Calculations on the reaction N-H* + WF6 → N-WF5* + HF (first ligand exchange) on (10-10) surface of β-Si3N4 covered with NH2 (4.5 nm⁻²) and NH (4.5 nm⁻²) (cell area 1.32 nm²) with transition-state theory on HSE06-D3(BJ)//r²SCAN+rVV10 with a ωB97M-V cluster correction (remark: r2SCAN+rVV10 missed its lab check on barriers; other bonds change too) yield a log10 of the rate of crossing the barrier in s⁻¹ (from the gas at 1 Torr, per free site, 200 °C) of 3.4, a log10 of the rate of crossing the barrier in s⁻¹ (from the gas at 1 Torr, per free site, 300 °C) of 3.0, a log10 of the rate of crossing the barrier in s⁻¹ (from the gas at 1 Torr, per free site, 400 °C) of 2.6, a log10 of the rate constant of crossing the barrier in s⁻¹ (from the adsorbed state, 100 °C) of 1.0, a log10 of the rate constant of crossing the barrier in s⁻¹ (from the adsorbed state, 200 °C) of 3.6 and a log10 of the rate constant of crossing the barrier in s⁻¹ (from the adsorbed state, 300 °C) of 5.3. Calculations on the etch step (*Si)2(*SiH)SiF + HF(g) → (*Si)(*SiH)SiF2 + *SiH (HF breaking the Si-Si back bond; doped with P; P in place of a subsurface Si, two bonds from the site) on Si(100)-(2×1), with one H on each dimer atom (1.18 nm² cell) with transition-state theory on r²SCAN+rVV10 (remark: this method missed its lab check on barriers; a state is metallic, and so sensitive to the k-mesh; for very heavy doping, and the dopant's effect is uncertain by about 0.1 eV) yield a log10 of the rate of crossing the barrier in s⁻¹ (from the gas at 1 Torr, per free site, 25 °C) of -14.8, a log10 of the rate of crossing the barrier in s⁻¹ (from the gas at 1 Torr, per free site, 250 °C) of -7.1, a log10 of the rate of crossing the barrier in s⁻¹ (from the gas at 1 Torr, per free site, 600 °C) of -2.8, a log10 of the rate constant of crossing the barrier in s⁻¹ (from the adsorbed state, 25 °C) of -11.5, a log10 of the rate constant of crossing the barrier in s⁻¹ (from the adsorbed state, 250 °C) of -1.1 and a log10 of the rate constant of crossing the barrier in s⁻¹ (from the adsorbed state, 600 °C) of 4.4. Calculations on the reaction O-SiH2(NHtBu)* + H2O2 → O-SiH(NHtBu)(OH)* + H2O (oxidant's insertion; following O-H* + SiH2(NHtBu)2 → O-SiH2(NHtBu)* + tBuNH2; the grafted Si is bonded to one O of the surface) on α-cristobalite SiO2(101) with 4.9 single silanols per nm² (1.63 nm² cell) with transition-state theory on rev-vdW-DF2//r²SCAN+rVV10 (remark: not checked against measurements) yield a log10 of the rate of crossing the barrier in s⁻¹ (from the gas at 1 Torr, per free site, 100 °C) of -2.6, a log10 of the rate of crossing the barrier in s⁻¹ (from the gas at 1 Torr, per free site, 200 °C) of -1.8, a log10 of the rate of crossing the barrier in s⁻¹ (from the gas at 1 Torr, per free site, 300 °C) of -1.3, a log10 of the rate of crossing the barrier in s⁻¹ (from the gas at 1 Torr, per free site, 400 °C) of -0.9, a log10 of the rate constant of crossing the barrier in s⁻¹ (from the adsorbed state, 100 °C) of -0.7 and a log10 of the rate constant of crossing the barrier in s⁻¹ (from the adsorbed state, 200 °C) of 2.0. Calculations on the etch step (*Ge)(*Si)GeF2 + HF(g) → (*Ge)GeF3 + *SiH (HF breaking the Ge-Si back bond; once the site has reacted with 1 F2) on F-terminated Si0.5Ge0.5(100)-(2×1) with one F per dimer atom (Ge centre, initial d(Ge–F) = 1.72, 1.78 Å, d(Ge–Si) = 2.40 Å, d(Ge–Ge) = 2.43 Å, breaking the bond initially 2.40 Å long, 1.22 nm² cell) with transition-state theory on HSE06-D3(BJ)//r²SCAN+rVV10 with a ωB97M-V cluster correction (remark: r2SCAN+rVV10 missed its lab check on barriers; one random arrangement of the alloy) yield a log10 of the rate of crossing the barrier in s⁻¹ (from the gas at 1 Torr, per free site, 25 °C) of -25.8, a log10 of the rate of crossing the barrier in s⁻¹ (from the gas at 1 Torr, per free site, 250 °C) of -13.6, a log10 of the rate of crossing the barrier in s⁻¹ (from the gas at 1 Torr, per free site, 600 °C) of -6.9, a log10 of the rate constant of crossing the barrier in s⁻¹ (from the adsorbed state, 25 °C) of -23.0, a log10 of the rate constant of crossing the barrier in s⁻¹ (from the adsorbed state, 250 °C) of -7.6 and a log10 of the rate constant of crossing the barrier in s⁻¹ (from the adsorbed state, 600 °C) of 0.5. With transition-state theory on RPBE//r²SCAN+rVV10, we obtain for the reaction CH3(g) + H* → CH4(g) (abstraction by a radical) at a surface Ge atom on H-covered Ge(001)-2×1 (2.56 nm² supercell) (remark: r2SCAN+rVV10 missed its lab check on barriers) a log10 of the rate of crossing the barrier in s⁻¹ (from the gas at 1 Torr, per free site, 300 °C) of 3.1, a log10 of the rate of crossing the barrier in s⁻¹ (from the gas at 1 Torr, per free site, 400 °C) of 3.3 and a log10 of the rate of crossing the barrier in s⁻¹ (from the gas at 1 Torr, per free site, 500 °C) of 3.4. Calculations on the ligand transfer F* + BCl3 → Cl* + BFCl2, which hands Cl to the added Zr atom (originally bonded to 6 F) on β-ZrF4(100) + 1 ZrF4 unit (1.54 nm² supercell) with transition-state theory on RPBE//r²SCAN+rVV10 (remark: r2SCAN+rVV10 missed its lab check on barriers) yield a log10 of the rate of crossing the barrier in s⁻¹ (from the gas at 1 Torr, per free site, 150 °C) of -5.1, a log10 of the rate of crossing the barrier in s⁻¹ (from the gas at 1 Torr, per free site, 250 °C) of -3.9 and a log10 of the rate of crossing the barrier in s⁻¹ (from the gas at 1 Torr, per free site, 350 °C) of -3.1. Calculations on the reaction NH3(g) → NH2* + H* (dissociative adsorption; NH2 goes to the Ga atom and H to the Sb atom) at two bonded surface atoms (bare Ga and bare Sb) on bare GaSb(110) (1.58 nm² supercell) with transition-state theory on rev-vdW-DF2//r²SCAN+rVV10 (remark: r2SCAN+rVV10 missed its lab check on barriers) yield a log10 of the rate of crossing the barrier in s⁻¹ (from the gas at 1 Torr, per free site, 400 °C) of -3.6, a log10 of the rate of crossing the barrier in s⁻¹ (from the gas at 1 Torr, per free site, 550 °C) of -2.3, a log10 of the rate of crossing the barrier in s⁻¹ (from the gas at 1 Torr, per free site, 700 °C) of -1.4, a log10 of the rate constant of crossing the barrier in s⁻¹ (from the adsorbed state, 400 °C) of 0.0, a log10 of the rate constant of crossing the barrier in s⁻¹ (from the adsorbed state, 550 °C) of 2.5 and a log10 of the rate constant of crossing the barrier in s⁻¹ (from the adsorbed state, 700 °C) of 4.2. Calculations on the reaction CH3(g) + H* → CH4(g) (abstraction by a radical) at a surface N atom on H-terminated InN(000-1) (75% H coverage of the top-layer atoms, lateral cell area 1.30 nm²) with transition-state theory on HSE06-D3(BJ)//r²SCAN+rVV10 (remark: r2SCAN+rVV10 missed its lab check on barriers) yield a log10 of the rate of crossing the barrier in s⁻¹ (from the gas at 1 Torr, per free site, 400 °C) of 2.1, a log10 of the rate of crossing the barrier in s⁻¹ (from the gas at 1 Torr, per free site, 550 °C) of 2.5, a log10 of the rate of crossing the barrier in s⁻¹ (from the gas at 1 Torr, per free site, 700 °C) of 2.8 and a log10 of the rate constant of crossing the barrier in s⁻¹ (from the adsorbed state, 400 °C) of 8.9. Calculations on the reaction O-SnCl3* + H2O → O-SnCl2(OH)* + HCl (co-reactant's ligand exchange; following O-H* + SnCl4 → O-SnCl3* + HCl; the grafted Sn is bonded to one O and one OH of the surface) on hydroxylated rutile SnO2(110) with terminal OH at 4.7 nm⁻² and bridging OH at 4.7 nm⁻² (1.29 nm² supercell) with transition-state theory on rev-vdW-DF2//r²SCAN+rVV10 (remark: r2SCAN+rVV10 missed its lab check on barriers; sensitive to the slab's thickness; the products lie above the transition state) yield a log10 of the rate of crossing the barrier in s⁻¹ (from the gas at 1 Torr, per free site, 100 °C) of -2.9, a log10 of the rate of crossing the barrier in s⁻¹ (from the gas at 1 Torr, per free site, 200 °C) of -1.9, a log10 of the rate of crossing the barrier in s⁻¹ (from the gas at 1 Torr, per free site, 300 °C) of -1.3, a log10 of the rate of crossing the barrier in s⁻¹ (from the gas at 1 Torr, per free site, 400 °C) of -0.8, a log10 of the rate constant of crossing the barrier in s⁻¹ (from the adsorbed state, 100 °C) of 1.1 and a log10 of the rate constant of crossing the barrier in s⁻¹ (from the adsorbed state, 200 °C) of 3.6. With transition-state theory on RPBE//r²SCAN+rVV10, we obtain for the reaction Sb(CH3)3(g) → Sb(CH3)2* + CH3* (dissociative adsorption; Sb(CH3)2 goes to the P atom and CH3 to the In atom) at two bonded surface atoms (bare In and bare P) on clean cation-polar (A) InP(111)-2×2 surface (1.80 nm² supercell) (remark: r2SCAN+rVV10 missed its lab check on barriers; a higher saddle may lie on the way; a spin crossing wasn't calculated; its electronic state is in doubt; the path was followed in a higher electronic state) a log10 of the rate of crossing the barrier in s⁻¹ (from the gas at 1 Torr, per free site, 400 °C) of -13.6, a log10 of the rate of crossing the barrier in s⁻¹ (from the gas at 1 Torr, per free site, 550 °C) of -11.0 and a log10 of the rate of crossing the barrier in s⁻¹ (from the gas at 1 Torr, per free site, 700 °C) of -9.1. With transition-state theory on RPBE//r²SCAN+rVV10, we obtain for the etch step CHF3(g) → CHF (on 1 Ni) + 2 F (each on 1 Al) (CHF3 breaking its C-F bond) on clean NiAl(110) slab (0.92 nm² supercell) (remark: not checked against measurements; its electronic state is in doubt) a log10 of the rate of crossing the barrier in s⁻¹ (from the gas at 1 Torr, per free site, 25 °C) of -17.8, a log10 of the rate of crossing the barrier in s⁻¹ (from the gas at 1 Torr, per free site, 250 °C) of -8.5 and a log10 of the rate of crossing the barrier in s⁻¹ (from the gas at 1 Torr, per free site, 600 °C) of -3.2. With transition-state theory on r²SCAN+rVV10, we obtain for the reaction SiH4(g) + Cl* → SiH3* + HCl(g) (exchange with a surface group; the two bonds swap partners) at a surface Sn atom next to Ge on Cl-covered Ge(001)-2×1 (2.56 nm² supercell) (remark: not checked against measurements) a log10 of the rate of crossing the barrier in s⁻¹ (from the gas at 1 Torr, per free site, 300 °C) of -9.5, a log10 of the rate of crossing the barrier in s⁻¹ (from the gas at 1 Torr, per free site, 400 °C) of -7.6 and a log10 of the rate of crossing the barrier in s⁻¹ (from the gas at 1 Torr, per free site, 500 °C) of -6.1. With transition-state theory on RPBE//r²SCAN+rVV10, we obtain for the reaction SiHCl3(g) → SiHCl2* + Cl* (dissociative adsorption; SiHCl2 goes to the Ge atom and Cl to the Ga atom) at the two atoms of one dimer (bare Ge and bare Ga) on otherwise hydrogen-terminated Ge(001) 2x1 surface (2.56 nm² supercell) (remark: r2SCAN+rVV10 missed its lab check on barriers) a log10 of the rate of crossing the barrier in s⁻¹ (from the gas at 1 Torr, per free site, 300 °C) of -6.6, a log10 of the rate of crossing the barrier in s⁻¹ (from the gas at 1 Torr, per free site, 400 °C) of -5.4 and a log10 of the rate of crossing the barrier in s⁻¹ (from the gas at 1 Torr, per free site, 500 °C) of -4.5. With transition-state theory on rev-vdW-DF2//r²SCAN+rVV10, we obtain for the reaction O-H* + Si2Cl6 → O-Si(SiCl3)Cl2* + HCl (first ligand exchange; SiCl3 = trichlorosilyl) on hydroxylated α-Al2O3(0001) with 5.1 terminal and 5.1 bridging OH per nm² (cell area 1.37 nm²) (remark: r2SCAN+rVV10 missed its lab check on barriers; a higher saddle may lie on the way) a log10 of the rate of crossing the barrier in s⁻¹ (from the gas at 1 Torr, per free site, 100 °C) of 2.5, a log10 of the rate of crossing the barrier in s⁻¹ (from the gas at 1 Torr, per free site, 200 °C) of 1.8, a log10 of the rate of crossing the barrier in s⁻¹ (from the gas at 1 Torr, per free site, 300 °C) of 1.3, a log10 of the rate of crossing the barrier in s⁻¹ (from the gas at 1 Torr, per free site, 400 °C) of 1.0, a log10 of the rate constant of crossing the barrier in s⁻¹ (from the adsorbed state, 100 °C) of 9.9 and a log10 of the rate constant of crossing the barrier in s⁻¹ (from the adsorbed state, 200 °C) of 10.3. With transition-state theory on HSE06-D3(BJ)//r²SCAN+rVV10, we obtain for the etch step CH2F2(g) → CH2F (on 1 P) + F (on 1 Ga) (CH2F2 breaking its C-F bond) on clean GaP(110) slab (1.25 nm² supercell) (remark: not checked against measurements) a log10 of the rate of crossing the barrier in s⁻¹ (from the gas at 1 Torr, per free site, 25 °C) of -10.4, a log10 of the rate of crossing the barrier in s⁻¹ (from the gas at 1 Torr, per free site, 250 °C) of -5.3, a log10 of the rate of crossing the barrier in s⁻¹ (from the gas at 1 Torr, per free site, 600 °C) of -2.3, a log10 of the rate constant of crossing the barrier in s⁻¹ (from the adsorbed state, 25 °C) of -4.9, a log10 of the rate constant of crossing the barrier in s⁻¹ (from the adsorbed state, 250 °C) of 2.2 and a log10 of the rate constant of crossing the barrier in s⁻¹ (from the adsorbed state, 600 °C) of 6.1. With transition-state theory on HSE06-D3(BJ)//r²SCAN+rVV10, we obtain for the ligand transfer F* + SiHCl(CH3)2 → H* + SiFCl(CH3)2, which hands H to a top La atom (originally bonded to 9 F) on LaF3(0001) (1.33 nm² cell) (remark: r2SCAN+rVV10 missed its lab check on barriers; a higher saddle may lie on the way; a lower path may exist; the barrier may be largely the molecule's release from another site; the products lie above the transition state; the saddle covers only a later part of the step) a log10 of the rate of crossing the barrier in s⁻¹ (from the gas at 1 Torr, per free site, 150 °C) of -5.2, a log10 of the rate of crossing the barrier in s⁻¹ (from the gas at 1 Torr, per free site, 250 °C) of -4.2, a log10 of the rate of crossing the barrier in s⁻¹ (from the gas at 1 Torr, per free site, 350 °C) of -3.6, a log10 of the rate constant of crossing the barrier in s⁻¹ (from the adsorbed state, 150 °C) of -0.2, a log10 of the rate constant of crossing the barrier in s⁻¹ (from the adsorbed state, 250 °C) of 2.1 and a log10 of the rate constant of crossing the barrier in s⁻¹ (from the adsorbed state, 350 °C) of 3.6. Calculations on the ligand transfer F* + SiCl2(CH3)2 → Cl* + SiFCl(CH3)2, which hands Cl to a top Ca atom (originally bonded to 7 F) on CaF2(111) (1.52 nm² supercell) with transition-state theory on ωB97M-V//r²SCAN+rVV10 (remark: r2SCAN+rVV10 missed its lab check on barriers; a lower path may exist) yield a log10 of the rate of crossing the barrier in s⁻¹ (from the gas at 1 Torr, per free site, 150 °C) of -1.6, a log10 of the rate of crossing the barrier in s⁻¹ (from the gas at 1 Torr, per free site, 250 °C) of -1.3, a log10 of the rate of crossing the barrier in s⁻¹ (from the gas at 1 Torr, per free site, 350 °C) of -1.1, a log10 of the rate constant of crossing the barrier in s⁻¹ (from the adsorbed state, 150 °C) of 5.3, a log10 of the rate constant of crossing the barrier in s⁻¹ (from the adsorbed state, 250 °C) of 6.5 and a log10 of the rate constant of crossing the barrier in s⁻¹ (from the adsorbed state, 350 °C) of 7.3. Calculations on the reaction O-ZnEt* + H2O → O-Zn(OH)* + C2H6 (co-reactant's ligand exchange; following O-H* + ZnEt2 → O-ZnEt* + C2H6; the grafted Zn is bonded to one O and one OH of the surface) on hydroxylated monoclinic HfO2(-111), with 2.3 terminal OH and 2.3 bridging OH per nm² (1.31 nm² cell) with transition-state theory on rev-vdW-DF2//r²SCAN+rVV10 (remark: r2SCAN+rVV10 missed its lab check on barriers; a higher saddle may lie on the way) yield a log10 of the rate of crossing the barrier in s⁻¹ (from the gas at 1 Torr, per free site, 300 °C) of 3.8, a log10 of the rate of crossing the barrier in s⁻¹ (from the gas at 1 Torr, per free site, 400 °C) of 3.5, a log10 of the rate constant of crossing the barrier in s⁻¹ (from the adsorbed state, 100 °C) of 0.9, a log10 of the rate constant of crossing the barrier in s⁻¹ (from the adsorbed state, 200 °C) of 3.5, a log10 of the rate constant of crossing the barrier in s⁻¹ (from the adsorbed state, 300 °C) of 5.2 and a log10 of the rate constant of crossing the barrier in s⁻¹ (from the adsorbed state, 400 °C) of 6.4. With transition-state theory on HSE06-D3(BJ)//r²SCAN+rVV10, we obtain for the etch step (*C)3Si• + BCl3(g) → (*C)3SiCl + BCl2(g) (the dangling bond taking Cl from BCl3) on 4H-SiC(0001) slab whose top-layer Si atoms are each capped with a single H (cell area 0.98 nm²) (remark: this method missed its lab check on barriers; on the hexagonally stacked one of this polytype's two terraces; semilocal DFT tends to lower or remove radicals' barriers) a log10 of the rate of crossing the barrier in s⁻¹ (from the gas at 1 Torr, per free site, 25 °C) of -1.8, a log10 of the rate of crossing the barrier in s⁻¹ (from the gas at 1 Torr, per free site, 250 °C) of -0.1, a log10 of the rate of crossing the barrier in s⁻¹ (from the gas at 1 Torr, per free site, 600 °C) of 0.9, a log10 of the rate constant of crossing the barrier in s⁻¹ (from the adsorbed state, 25 °C) of 2.8, a log10 of the rate constant of crossing the barrier in s⁻¹ (from the adsorbed state, 250 °C) of 6.9 and a log10 of the rate constant of crossing the barrier in s⁻¹ (from the adsorbed state, 600 °C) of 9.1. With transition-state theory on RPBE//r²SCAN+rVV10, we obtain for the etch step (*C)2(*CF)CF + F(g) → (*C)2CF2 + *CF• (F• breaking the C-C dimer bond) on diamond(100)-(2×1) surface whose dimer atoms each carry one F (1.01 nm² supercell) (remark: r2SCAN+rVV10 missed its lab check on barriers; semilocal DFT tends to lower or remove radicals' barriers) a log10 of the rate of crossing the barrier in s⁻¹ (from the gas at 1 Torr, per free site, 25 °C) of -45.9, a log10 of the rate of crossing the barrier in s⁻¹ (from the gas at 1 Torr, per free site, 250 °C) of -24.6 and a log10 of the rate of crossing the barrier in s⁻¹ (from the gas at 1 Torr, per free site, 600 °C) of -13.2. With transition-state theory on RPBE//r²SCAN+rVV10, we obtain for the reaction NH2* + MeOH → OMe* + NH3 (surface group's replacement) on GaN(10-10) with every surface Ga capped by one NH2 and every surface N by one H (cell area 0.99 nm²) (remark: not checked against measurements) a log10 of the rate of crossing the barrier in s⁻¹ (from the gas at 1 Torr, per free site, 100 °C) of -14.7, a log10 of the rate of crossing the barrier in s⁻¹ (from the gas at 1 Torr, per free site, 200 °C) of -11.4, a log10 of the rate of crossing the barrier in s⁻¹ (from the gas at 1 Torr, per free site, 300 °C) of -9.2 and a log10 of the rate of crossing the barrier in s⁻¹ (from the gas at 1 Torr, per free site, 400 °C) of -7.7.